DFT results

crystal & space group & system & functional & remark & formation enthalpy [eV atom⁻¹] \\
\hline
ordered Sn0.8Ge0.2Te & R-3m & - & r2SCAN+rVV10 & doubtful: it includes the strain energy of another functional's geometry & -0.2 \\
ordered In0.5Ga0.5As & Pmm2 & - & DFT (r2SCAN) & - & 0.0 \\
MgLuNi2P2 & P-3m1 & - & hybrid DFT (HSE06) & - & -1.0 \\
HfTi7B4N4 & Cm & - & DFT (PBEsol) & - & -1.5 \\
BaZn2Si & Cmcm & - & BEEF-vdW & - & -0.2 \\
Al9Ga3N2 & P-3m1 & - & PBEsol+SOC & - & -0.1 \\
TaFeNi2 & Amm2 & - & DFT (r2SCAN) & - & -0.1 \\
cubic double perovskite Sr2CrNbO6 & - & ferromagnetically ordered & DFT (PBEsol) & - & -2.9 \\